## Hf5Bi4 [I4/m, no. 87], (001) facet, 7.6 Å thick film
HSE06 hybrid DFT results
remark: doubtful: it includes the strain energy of another functional's geometry
surface energy per unit area: 1.23 J/m2

## Fe8Ni2In3Ga [Pm]
SOGGA11 results
remark: doubtful: it includes the strain energy of another functional's geometry
alloy formation enthalpy from the R-3m parent compounds Fe4NiGa2 and Fe4NiIn2: 9.323 meV/atom

## CsAgTeCl6 [P312, no. 149], (11-20) facet, 3.5 Å thick film
r2SCAN meta-GGA results
electron affinity (EA): 5.87 eV

## Au2CuSn3 [C2/m, no. 12], (100) facet, 13.0 Å thick film
r2SCAN meta-GGA results
N(E) within ~0.2 eV of EF: 0.361 states/eV per atom

## Au6Zn8Sn [R-3], Ni substituting for Zn (6-fold site), 1 in 16
DFT (PBEsol) results
lattice parameter along the a axis: 7.524 angstrom
unit-cell parameter c: 15.97 angstrom
mean dopant–neighbour distance over the 6 closest atoms: 2.645 angstrom
volumetric strain based on volume per atom: -1.047 %

## Sr2Pt4CuAl3 [P-4m2, no. 115], Ga replacing Al (4-fold site), substitution level 1/12
r2SCAN meta-GGA results
lattice parameter along the a axis: 4.347 angstrom
unit-cell parameter c: 10.23 angstrom
mean dopant–neighbour distance over the 4 closest atoms: 2.583 angstrom
volumetric strain based on volume per atom: -0.011 %

## HgP2 [Cm], (11-20) surface, 6.7 Å film
r2SCAN meta-GGA results
surface energy per unit area: 0.41 J/m2

## Pt2Ni3 [Pm, no. 6]
AM05 results
net magnetic moment μ: 0.54 Bohr magnetons per atom

## fcc La
MACE-MPA-0 (machine-learned potential) results
isotropic aggregate VP: 2.688 km/s
transverse sound velocity vt of the polycrystalline aggregate: 1.628 km/s
elastic-constant Debye temperature TD: 161.0 K
observed: Debye temperature 140 K (β, calorimetric); La (α, P63/mmc): longitudinal speed of sound 2770 m/s, transverse speed of sound 1540 m/s

## ZrTiWTe6 [P312, no. 149]
r2SCAN+rVV10 results
formation enthalpy: -0.55 eV/atom

## ScRhCu2 [I4/mmm, no. 139], (100) facet, 5.5 Å thick film
DFT (PBEsol) results
work function Φ: 4.21 eV

## Au4Sn2Sb [P21/m, no. 11], Ag replacing Au (7-fold site), substitution level 1/16
HSE06 hybrid DFT results
substitution energy: 0.36 eV